Computed values

When rhombohedral diantimony tritelluride (shear strain of +1.2% between the [1-100] and [11-20] directions) is calculated with HISS+SOC, the theoretical VBM–CBM gap is 0.0 eV. Measurements on unstrained Sb2Te3 (rhombohedral, R-3m) find a band gap of 0.3 eV.
We ran DFT-LDA on tetragonal Pd4TiW (space group P4/mmm) and found that its theoretical VBM–CBM gap is 0.0 eV.
We ran MN12-SX on rhombohedral ordered GaTe0.5S0.5 (space group R3m) (at 2 gigapascals) and found that its theoretical VBM–CBM gap is 1.3 eV.
When rhombohedral CaMgO2 (space group R-3m) (biaxially strained by -0.8% in the (0001) plane) is calculated with DFT (PBEsol), the theoretical VBM–CBM gap is 4.3 eV.
When rhombohedral PbCdF6 (space group R-3) (in the ZnPbF6 lattice) is calculated with vdW-DF-cx, the theoretical VBM–CBM gap is 2.5 eV.
We ran HSE06 hybrid DFT on tetragonal AlZnSr4 (space group P4/mmm) (in the Ca4ZnAl lattice) and found that its theoretical VBM–CBM gap is 0.0 eV.
We ran PBEsol0 on tetragonal ordered ZnSn0.5Ge0.5Sb2 (space group I-4) and found that its theoretical VBM–CBM gap is 1.2 eV.
When tetragonal ZnNbSc2 (space group P4/mmm) (biaxially strained by -3.6% in the (100) plane) is calculated with r2SCAN meta-GGA, the theoretical VBM–CBM gap is 0.0 eV.